MgRhZn (I4mm), Ag substituting for Mg, 1 in 9 | r2SCAN (remark: doubtful) | substitutional energy 0.71 eV
MgY$_{4}$Rh$_{5}$ (P4/mmm), Ti-for-Y substitution (Ti$_{\mathrm{Y}}$) (14-fold site), site fraction 1/16 | r2SCAN+SOC (remark: doubtful: it includes the strain energy of another functional's geometry) | substitutional energy 0.38 eV
YPd4Au3 (Pmma), Pt substituting for Au (site 2 of 3), 1 in 12 | MACE-MPA-0 (machine-learned potential) | substitutional energy 0.02 eV
InGaAl2O6 (R-3), titanium replacing indium (Ti_In), 1 in 4 | r2SCAN+rVV10 (remark: doubtful: the run may have ended in a false, metastable or unconverged electronic or spin state) | substitutional energy -2.98 eV
SrSi2-type BaSi$_{2}$, Te-for-Si substitution (Te$_{\mathrm{Si}}$), site fraction 1/16 | PBEsol (remark: doubtful: it includes the strain energy of another functional's geometry) | substitutional energy 0.05 eV
Ti$_{3}$Pd$_{4}$Ag (Pmma), Au-for-Pd substitution (Au$_{\mathrm{Pd}}$) (site 2 of 2), site fraction 1/16 | PBEsol | substitutional energy 0.33 eV
Ni$_{2}$Ge (P6$_{3}$/mmc), Co-for-Ni substitution (Co$_{\mathrm{Ni}}$) (14-fold site), site fraction 1/24 | MS-B86bl (remark: doubtful: it includes the strain energy of another functional's geometry) | substitutional energy 0.36 eV
Sr$_{2}$RuAlO$_{6}$ (Fm$\bar{3}$m), Na-for-Sr substitution (Na$_{\mathrm{Sr}}$), site fraction 1/8 | PBEsol (remark: not the ground state; doubtful) | substitutional energy 3.63 eV